Calculated properties

HSE06 gives wurtzite ZnS doped with 16.7% Cd on the cation sites (stress-free, Zn40Cd8S48 SQS supercell, one configuration) (remark: this method missed its lab check) a computed band gap (counting any defect levels) of 3.07 eV.
rev-vdW-DF2 predicts that SiF3CH3* dissociation into CH3* and SiF3* on Pt(111) has a C-Si distance in the transition state (breaking bond) of 2.01 Å, a magnitude of the transition state's imaginary frequency (rigid slab) of 154 cm-1, a net Bader charge on the adsorbate in the transition state of 0.11 e and a zero-point correction to the forward barrier of -0.05 eV.
rev-vdW-DF2 with HSE06 band edges predicts that Ru_{Sn} in ordered inverse spinel zinc orthostannate (P4122) (using elemental reference phases for the atomic chemical potentials) (remark: not checked against measurements) has a formation energy with Fermi level in mid gap of 2.06 eV and a most stable charge with Fermi level in mid gap of 1 e.
RPBE//r2SCAN+rVV10 predicts that the etch step (*N)2(*NH)SiF + HF(g) → (*N)2SiF2···*NH2 (HF adding across the Si-N back bond (to *NH)) on β-Si3N4(0001) with 6.0 OH and 6.0 NH per nm² (1.50 nm² cell) (remark: r2SCAN+rVV10 missed its lab check on barriers; the surface is metastable, as it has a lower form) has an activation barrier (from the adsorbed state) of 1.57 eV.
ωB97M-V//ωB97X-D3(BJ) gives gaseous BMe2(acac) (name: (acetylacetonato)dimethylborane) a C 2p share of the orbital emptied by vertical ionization of 57 %, a O 2p share of the orbital emptied by vertical ionization of 32 % and a root-mean-square radius of the orbital emptied by vertical ionization of 2.0 Å.
r2SCAN predicts that an O atom (bonded to 4 Zn; 3.37 Å from the defect) at two interstitial H from a split H2 (charge 0; as one H on metal and a hydroxyl; the metals nearest to either H are Zn at 1.6 Å, Zn at 2.4 Å, Zn at 2.5 Å, In at 2.6 Å and In at 2.7 Å) in a-InZnO (In:Zn = 1:5) (remark: not checked against measurements; a learned potential made the glass; includes a lasting rearrangement of the glass; with the core hole its sign may differ) has an initial-state O 1s binding-energy shift (relative to its element's mean in the defect-free film) of 0.23 eV and an initial-state O 1s binding-energy shift (relative to the same atom without the defect) of 0.09 eV.
r2SCAN ΔSCF on HSE06 geometries gives an N atom (bonded to 3 Si at 1.68 to 1.77 Å; bonded to the added Si; 6.5 Å into the amorphous Si3N4 from the other interface) at interstitial Si (charge 0; 6.6 Å into the amorphous Si3N4 from the interface) in a stack of SiO2-on-Si3N4 structure (remark: atoms' shifts narrowly missed their lab check; one small model of the interface; includes a wider rearrangement of the stack; a bond of the stack has broken; not converged with the cell's size) a core-level N 1s binding-energy shift (relative to the same atom without the defect) of -0.65 eV.
r2SCAN predicts that a free-standing 3.03 nm thick (111) film of OsAl (Pm-3m) (35 atomic layers, both faces Al-terminated, 300 K, current along [10-1], by projection on atomic spheres) has a share of the ballistic conductance (layer 19 from the top, Al) of 0.1 %, a share of the ballistic conductance (layer 20 from the top, Os) of 5.7 %, a share of the ballistic conductance (layer 21 from the top, Al) of 0.1 %, a share of the ballistic conductance (layer 22 from the top, Os) of 5.7 %, a share of the ballistic conductance (layer 23 from the top, Al) of 0.2 % and a share of the ballistic conductance (layer 24 from the top, Os) of 5.9 %.
r2SCAN gives polar orthorhombic (Pca21) HfO2 with Sc on 12.5% of the cation sites and compensating vacancies on 3.12% of the O sites ((111) film at 0% biaxial strain, one quasi-random Hf28Sc4O62 cell, lowest unconstrained path found for polarization reversal in 32 formula units) (remark: not checked against measurements) a switching barrier of 37.4 meV per formula unit.
LDA on r2SCAN+rVV10 geometries predicts that a shorted capacitor of tetragonal (P4mm) PbZr0.5Ti0.5O3 (001) between Rh(001) electrodes (16 cation planes thick, ending in (Zr,Ti)O2 below and PbO above, ordered alloy, fcc Rh strained to fit the film, single domain, polarized toward the top interface) (remark: not checked against measurements; the electrode is strained by up to 6.0%) has an out-of-plane electric field in the film (negative if it opposes the polarization) of -0.7 MV/cm.
r2SCAN+rVV10//rev-vdW-DF2 gives the reaction 5 MoH2Cp2(g) + 3/2 Si2Cl6(g) + 29/2 H2(g) → Mo5Si3(s) + 5 CpH(g) + 25/2 C2H4(g) + 9 HCl(g) (remark: this method missed its lab check, putting depositions too far uphill) an electronic reaction energy of 4.19 eV, a reaction free energy with each gas at 1 bar (200 °C) of -0.49 eV, a reaction free energy with each gas at 1 bar (300 °C) of -1.83 eV and a reaction free energy with each gas at 1 bar (400 °C) of -3.09 eV.
harmonic transition-state theory on RPBE//rev-vdW-DF2 gives the reaction Cu(hfac)(cod)* → Cu(cyclo[CCH2CH2CHCHCH2CH2CH])(hfac)* + H* on Al-terminated θ-CuAl2(001) (cod: 1,5-cyclooctadiene, hfac: hexafluoroacetylacetonate) (remark: a lower path, on which other bonds change too, may exist; it probably has a faster way to split) a log10 of the reaction probability per collision from the gas (300 °C) of -12.0.
r2SCAN+rVV10 predicts that the reaction N(surface) + 1/2 O2(g) → O(surface) + 1/2 N2(g) on initially bare ZrN(100) after replacing 4.8 N per nm² with O (A = 0.84 nm² per surface cell) (remark: not checked against measurements) has a mean reaction energy (from zero up to this coverage) of -1.78 eV.
PBEsol on HSE06 geometries predicts that the Ga_{Al}–H_{i} complex in aluminum nitride (charge 0, spin 1/2, about Cs symmetry, nucleus: Ga with 4 N at 1.94 to 1.95 Å, part of the defect, 2.46 Å from the atom with the most spin) (remark: this charge is never the stable one; the sign means little, as η is near 1) has a quadrupole coupling eQVzz/h of ⁶⁹Ga of -3.12 MHz.
HISS predicts that substitutional Ga on the Si site near the interface of SiO2 on the polar faces of Al0.25Ga0.75N (1.2 Å inside the a-SiO2 layer, measured from interface 2 with the N-face (000-1) of Al0.25Ga0.75N, site bonded to 1 N atoms and 3 O atoms) (remark: one site in one model; includes a wider rearrangement of the stack; involves a charge at which the stack's own anions bond to each other; the same calculation in HSE06 missed its lab check) has a transition level above valence band of Al0.25Ga0.75N (+1/-1) of 1.81 eV.
ωB97M-V/C-PCM//B3LYP-D4 predicts that Si–O bond scission in aqueous Si(OSiH3)2F-OSiH3, a molecular model of SiO2, by H2O with the aid of H3PO4 (microsolvated by 3 extra waters, 1 mol/L etchant, associative route) (remark: this method missed its lab check) has a Gibbs energy of the third intermediate relative to the separated reactants (adduct, 25 °C) of 55.4 kJ/mol.
r2SCAN gives an O atom (bonded to 4 Zn; 2.89 Å from the defect) at an O vacancy holding one H (charge +1; as H on metal; the missing O was bonded to 1 In, 1 Ga and 2 Zn; nearest metals Zn at 1.9 Å, Zn at 2.0 Å, Ga at 2.4 Å, In at 2.4 Å and Zn at 2.9 Å) in a-InGaZnO (In:Ga:Zn = 1:3:6) (remark: such values missed their lab check; a learned potential made the glass) a quadrupole coupling C_Q of ¹⁷O of 1.80 MHz and a field-gradient asymmetry η of 0.25.
binary-encounter-Bethe (BEB) theory on G0W0 levels//ωB97X-D3(BJ) gives gaseous GaMe2(O2CH) (name: (formato)dimethylgallium) (remark: not checked against measurements) an electron energy at the peak of the ionization cross section of 82 eV.
HSE06 gives Sn_{Mo} in 2H-molybdenum ditelluride a transition level above valence band (+1/0) of 0.15 eV, a transition level below conduction band (+1/0) of 1.06 eV, a transition level above valence band (0/-1) of 0.44 eV and a transition level below conduction band (0/-1) of 0.77 eV.
HSE06 predicts that Mo_{Ti} in rutile (titania) (charge -1, spin 3/2, about D2h symmetry, nucleus: O with 2 Ti at 1.90 to 1.92 Å and 1 Mo at 2.06 Å, 2.06 Å from the atom with the most spin, mean of 4 alike) has an isotropic ¹⁷O hyperfine coupling a of 2.48 MHz, an axial ¹⁷O hyperfine coupling b (A∥ = a + 2b) of 1.24 MHz, a quadrupole coupling eQVzz/h of ¹⁷O of 1.93 MHz, a field-gradient asymmetry η of 0.82, a net spin on the atom (in its Voronoi cell) of 0.061 electrons and a net s spin on the atom (in its PAW sphere) of -0.001 electrons.
LAK on r2SCAN geometries predicts that an O atom (neighbours Ga at 1.86 Å (which has 4 O), In at 2.11 Å (5 O), In at 2.11 Å (6 O); 2.78 Å from the defect) at an O vacancy (charge +2; the missing O was bonded to 3 In and 1 Ga; nearest metals In at 2.4 Å, Ga at 2.5 Å, In at 2.5 Å, In at 2.6 Å and Ga at 3.3 Å) in amorphous In-Ga oxide (In:Ga = 2:1) (remark: such values missed their lab check; a learned potential made the glass; includes a lasting rearrangement of the glass) has a quadrupole coupling C_Q of ¹⁷O of 4.72 MHz and a field-gradient asymmetry η of 0.67.
r2SCAN ΔSCF on r2SCAN+rVV10 geometries gives a surface Hf atom (bonded to 6 O, and to F of the adsorbate; 1.4 Å below the adsorbate-free surface's top heavy atom) beside intact adsorbed XeF2 on bare monoclinic-phase HfO2 (-111) substrate (adsorbed at an areal density of 0.76/nm²) (remark: its lab check passed, but had no case like this; at best metastable, as a reacted form is lower; less sure for a transition metal in a compound) a core-level Hf 4f7/2 binding-energy shift (relative to the substrate's own line) of 0.18 eV, an initial-state part of the Hf 4f7/2 shift (relative to the substrate's own line) of 0.09 eV and a final-state (screening) part of the Hf 4f7/2 shift (relative to the substrate's own line) of 0.09 eV.
PBE0-D3(BJ)/SMD//B3LYP-D4 gives the HF-mediated cleavage, with H3PO4, of the Si–O bond in the SiO_xN_y cluster Si(NH2)(OH)2–OSiH3 in aqueous solution (microsolvated by 3 additional H2O, c(preassociated etchant) = 1 mol/L, competing associative path, not the lowest path found) (remark: this method missed its lab check) a Gibbs energy barrier at 25 °C (largest rise from the reactants or any minimum reached first) of 55.0 kJ/mol.
r2SCAN predicts that Au interstitial migration in zircon-type ZrSiO4 (path: the lowest for long-range travel along one line, charge -1) (remark: a rival form or path lies close; not checked against measurements) has a lowest principal value of the saddle's elastic dipole less the ground state's orientation average (positive if it expands the crystal) of -2.7 eV, a middle principal value of the saddle's elastic dipole less the ground state's orientation average (positive if it expands the crystal) of -0.7 eV and a highest principal value of the saddle's elastic dipole less the ground state's orientation average (positive if it expands the crystal) of 8.8 eV.
rev-vdW-DF2 gives the band of the O-H stretch of OH bonded to La (one mode per cell) at the reacting site before the step La-O-H* + HfCl4 → La-O-HfCl3* + HCl (earlier: LaCp3 binds at O-H and loses Cp as CpH, then H2O replaces the grafted group's Cp with OH, releasing CpH (twice)) on α-cristobalite SiO2(101) with 4.9 single silanols per nm² (1.6 nm² cell) (remark: not checked against measurements; other bonds also changed, which the equation doesn't show) an infrared intensity (per cell, field normal to the surface) of 65 km/mol.
ωB97M-V/SMD//B3LYP-D4 with no outer waters gives the formation of [Co(CH2N5)(CH3N5)(OH)(H2O)3]⁺ from [Co(CH2N5)(H2O)5]²⁺ and CH2N5⁻ with release of H2O in aqueous solution (ligand, in any protonation state: 5-aminotetrazolate) (remark: this method missed its lab check; the method's mean absolute error on like measurements is 9.3 log units; a ligand is largely a radical, so the oxidation state is only formal) a log10 of the binding constant at 25 °C of 5.1 and a standard Gibbs energy of reaction at 25 °C of -28.9 kJ/mol.
r2SCAN ΔSCF on r2SCAN+rVV10 geometries predicts that a surface Si atom (bonded to H and 2 Si, and to F of the adsorbate; 1.6 Å below the adsorbate-free surface's top heavy atom) beside reacted XeF2 (split into Xe (with no bond to the surface) and 2 × F (on Si)) on Si(100)-2×1 surface saturated with H–Si–Si–NH2 dimers, all oriented the same way within a row (adsorbed at an areal density of 0.85/nm²) (remark: its lab check passed, but had no case like this; other products may be lower) has a core-level Si 2p3/2 binding energy (from the vacuum level of the adsorbate-free surface, calibrated to one measured line) of 104.69 eV, a core-level Si 2p3/2 binding-energy shift (relative to the substrate's own line) of 1.44 eV, an initial-state part of the Si 2p3/2 shift (relative to the substrate's own line) of 0.81 eV and a final-state (screening) part of the Si 2p3/2 shift (relative to the substrate's own line) of 0.63 eV.
r2SCAN predicts that P substituting for Ta in amorphous Ta50N32O18 (sample mean, one value per site) (remark: not checked against measurements; a learned potential made the glass; other atoms move most in some hops; some hops differ from the host atom's; only 2 sites gave a value; sites were chosen for an easy hop of the host's atom) has an activation energy of the vacancy hop relative to Ta's own (barrier difference less binding) of 0.67 eV.
r2SCAN gives an O atom (bonded to 1 In and 2 Ga; 2.64 Å from the defect) at an O vacancy with one H 2.1 Å away (charge -1; as H on metal; the missing O was bonded to 3 Ga; the metals nearest to the vacant site are Ga at 1.7 Å, In at 1.7 Å, Ga at 2.7 Å, Ga at 3.3 Å and Ga at 3.4 Å) in a-InGaO (In:Ga = 1:1) (remark: not checked against measurements; a learned potential made the glass; metals trap two of the electrons, and in HSE06 such forms are almost never as stable as charge +1; includes a lasting rearrangement of the glass; without the cell's charged background, about 0.2 eV higher per unit of positive charge; with the core hole its sign may differ) an initial-state O 1s binding-energy shift (relative to its element's mean in the defect-free film) of -0.04 eV and an initial-state O 1s binding-energy shift (relative to the same atom without the defect) of -0.13 eV.
HSE06 at r2SCAN's lattice gives C on As's site next to Ga on As's site in zinc-blende GaAs (F-43m) (charge +1, Cs symmetry) (remark: the structure may be metastable in r2SCAN; the ground state's spin is unsure) a mean distance from C to 4 Ga neighbours (for the defect's C, 64-site cell, one k-point) of 2.026 Å.
HSE06 ΔSCF on r2SCAN geometries predicts that the N_{O}–Si_{Al} complex in rhombohedral lanthanum aluminum oxide (R-3c) (charge 0, atom: N with 1 Si at 1.79 Å, 1 Al at 1.95 Å and 4 La at 2.52 to 2.77 Å, part of the defect) (remark: such values missed their lab check) has a core-level N 1s binding-energy shift (relative to N on O's site at charge -1) of 0.55 eV.
r2SCAN+rVV10 on rescaled r2SCAN geometries gives N bound to the Si vacancy in cobalt monosilicide (P213) (remark: not checked against measurements) a log10 of the vacancies per host atom needed to trap half of the N (100 °C) of -24.9, a log10 of the vacancies per host atom needed to trap half of the N (400 °C) of -13.8 and a log10 of the vacancies per host atom needed to trap half of the N (800 °C) of -8.8.